r2SCAN+rVV10 gives Ca5P3 (Pnma, #62) a V/N of 25 Å³/atom.
r2SCAN meta-GGA predicts that Sr3Nb2As4 (C2/m) has a V/N of 26 Å³/atom.
r2SCAN meta-GGA gives Cr3B2 (P4/mbm, #127) a V/N of 9 Å³/atom.
r2SCAN+rVV10 gives Cu2Sn2O5 (P-1, #2) a V/N of 14 Å³/atom.